Simulation summary

r²SCAN predicts that an O atom (bonded to 1 In, 1 Ga and 1 Zn; 2.88 Å from the defect) at an O vacancy holding two H (charge 0; as two H on metals; the missing O was bonded to 2 In, 1 Ga and 1 Zn; nearest metals In at 1.6 Å, Ga at 1.8 Å, Zn at 2.7 Å, In at 3.3 Å and Ga at 3.8 Å) in a-In–Ga–Zn–O with cation ratio In:Ga:Zn = 1:3:2 (remark: such values missed their lab check; a learned potential made the glass; the structure isn't a minimum in HSE06; includes a lasting rearrangement of the glass) has a ¹⁷O quadrupolar coupling constant C_Q of 4.62 MHz and a quadrupolar asymmetry parameter η$_Q$ of 0.38. LAK on r2SCAN geometries predicts that an O atom (bonded to 2 In, 1 Ga and 1 Zn; 3.10 Å from the defect) at an O vacancy (charge 0; the missing O was bonded to 1 In, 1 Ga and 1 Zn; nearest metals Ga at 1.5 Å, Zn at 1.8 Å, In at 1.8 Å, In at 3.4 Å and Zn at 3.4 Å) in amorphous InGaZnO$_4$ cooled from the melt at 3 K/ps (remark: such values missed their lab check; a learned potential made the glass) has a ¹⁷O quadrupolar coupling constant C_Q of -2.71 MHz. LAK on r2SCAN geometries predicts that an O atom (bonded to 2 In, 1 Ga and 1 Zn; 3.00 Å from the defect) at an O vacancy holding two H (charge +2; as one H on metal and a hydroxyl; the missing O was bonded to 3 In and 1 Ga; nearest metals Ga at 1.7 Å, In at 2.3 Å, In at 2.6 Å, In at 2.9 Å and In at 3.3 Å) in a-In–Ga–Zn–O with cation ratio In:Ga:Zn = 3:1:1 (remark: such values missed their lab check; a learned potential made the glass) has a ¹⁷O quadrupolar coupling constant C_Q of -1.42 MHz. HSE06 on r2SCAN geometries predicts that an O atom (bonded to 2 In and 2 Ga; 3.78 Å from the defect) at an O vacancy (charge 0; the missing O was bonded to 1 In and 2 Ga; nearest metals Ga at 1.3 Å, Ga at 1.6 Å, In at 2.2 Å, In at 3.4 Å and Ga at 3.4 Å) in a-In–Ga–Zn–O with cation ratio In:Ga:Zn = 1:4:1 (remark: such values missed their lab check; a learned potential made the glass) has a ¹⁷O quadrupolar coupling constant C_Q of 2.09 MHz. HSE06 on r2SCAN geometries predicts that an O atom (bonded to 1 In and 2 Ga; 3.89 Å from the defect) at an O vacancy holding one H (charge +1; as H on metal; the missing O was bonded to 1 In, 1 Ga and 1 Zn; nearest metals Ga at 1.8 Å, In at 2.3 Å, Zn at 2.6 Å, Ga at 3.3 Å and Zn at 3.5 Å) in a-In–Ga–Zn–O with cation ratio In:Ga:Zn = 2:1:1 (remark: such values missed their lab check; a learned potential made the glass) has a ¹⁷O quadrupolar coupling constant C_Q of 5.29 MHz. LAK on r2SCAN geometries gives an O atom (bonded to 1 In, 1 Ga and 2 Zn; 2.63 Å from the defect) at interstitial H (charge +1; as a hydroxyl; nearest metals Ga at 2.5 Å, In at 2.5 Å, In at 2.6 Å, Ga at 2.7 Å and In at 2.8 Å) in a-In–Ga–Zn–O with cation ratio In:Ga:Zn = 4:2:3 (remark: such values missed their lab check; a learned potential made the glass) a ¹⁷O quadrupolar coupling constant C_Q of 1.47 MHz. HSE06 on r2SCAN geometries predicts that an O atom (bonded to 2 In and 1 Ga at 1.84 to 2.20 Å) (the lower in coupling of 2 such) in amorphous indium-gallium oxide (1:1 In:Ga) (defect-free, quenched sample 2) (remark: such values missed their lab check; a learned potential made the glass) has a ¹⁷O quadrupolar coupling constant C_Q of 5.03 MHz. r2SCAN with semicore states predicts that an O atom (bonded to 2 In, 1 Ga and 1 Zn at 1.87 to 2.45 Å) in a-In–Ga–Zn–O with cation ratio In:Ga:Zn = 3:1:2 (defect-free, quenched sample 7) (remark: such values missed their lab check; a learned potential made the glass) has a ¹⁷O quadrupolar coupling constant C_Q of -2.98 MHz. LAK on r2SCAN geometries predicts that an O atom (bonded to 1 Ga and 2 Zn; 3.78 Å from the defect) at an O vacancy (charge +2; the missing O was bonded to 1 Ga and 3 Zn; nearest metals Ga at 2.5 Å, Zn at 2.6 Å, Zn at 2.7 Å, Zn at 2.8 Å and Ga at 3.6 Å) in amorphous gallium-zinc oxide (1:1 Ga:Zn) (remark: such values missed their lab check; a learned potential made the glass; includes a lasting rearrangement of the glass) has a ¹⁷O quadrupolar coupling constant C_Q of 4.63 MHz. LAK on r2SCAN geometries gives an O atom (bonded to 3 Zn; 2.97 Å from the defect) at an O vacancy holding one H (charge -1; as H on metal; the missing O was bonded to 2 Ga and 2 Zn; nearest metals Ga at 1.3 Å, Zn at 1.8 Å, Zn at 2.0 Å, Zn at 3.1 Å and Ga at 3.6 Å) in a-In–Ga–Zn–O with cation ratio In:Ga:Zn = 1:3:6 (remark: such values missed their lab check; a learned potential made the glass; metals trap two of the electrons, and in HSE06 such forms are almost never as stable as charge +1; includes a lasting rearrangement of the glass) a ¹⁷O quadrupolar coupling constant C_Q of 3.93 MHz. LAK on r2SCAN geometries predicts that an O atom (bonded to 4 In; 2.96 Å from the defect) at an O vacancy (charge 0; the missing O was bonded to 3 In and 1 Zn; nearest metals In at 1.7 Å, In at 1.9 Å, Zn at 2.2 Å, In at 2.7 Å and In at 3.5 Å) in amorphous In-Ga-Zn oxide (In:Ga:Zn = 5:1:3) (remark: such values missed their lab check; a learned potential made the glass) has a ¹⁷O quadrupolar coupling constant C_Q of 2.40 MHz. HSE06 on r2SCAN geometries gives an O atom (bonded to 4 In at 2.10 to 2.27 Å) in amorphous In-Ga-Zn oxide (In:Ga:Zn = 4:1:1) (defect-free, quenched sample 3) (remark: such values missed their lab check; a learned potential made the glass) a ¹⁷O quadrupolar coupling constant C_Q of 1.60 MHz. r2SCAN with semicore states predicts that an O atom (bonded to 1 In and 3 Zn at 1.94 to 2.42 Å) in amorphous indium-zinc oxide (1:5 In:Zn) (defect-free, quenched sample 1) (remark: such values missed their lab check; a learned potential made the glass) has a ¹⁷O quadrupolar coupling constant C_Q of 3.93 MHz. LAK on r2SCAN geometries gives an O atom (bonded to 1 In and 2 Zn at 1.91 to 2.08 Å) in a-In–Ga–Zn–O with cation ratio In:Ga:Zn = 5:1:6 (defect-free, quenched sample 2) (remark: such values missed their lab check; a learned potential made the glass) a ¹⁷O quadrupolar coupling constant C_Q of -3.02 MHz. HSE06 on r2SCAN geometries gives an O atom (bonded to 2 Ga and 2 Zn; 3.30 Å from the defect) at interstitial H (charge -1; as H on metal; nearest metals Zn at 1.6 Å, Zn at 1.7 Å, Zn at 2.9 Å, Ga at 3.0 Å and Zn at 3.2 Å) in amorphous gallium-zinc oxide (1:2 Ga:Zn) (remark: such values missed their lab check; a learned potential made the glass; usually not the lowest form at this charge) a ¹⁷O quadrupolar coupling constant C_Q of 4.84 MHz. LAK on r2SCAN geometries gives an O atom (bonded to 2 In and 1 Ga at 1.82 to 2.11 Å) in a-In–Ga–Zn–O with cation ratio In:Ga:Zn = 2:2:1 (defect-free, quenched sample 6) (remark: such values missed their lab check; a learned potential made the glass) a ¹⁷O quadrupolar coupling constant C_Q of 4.55 MHz.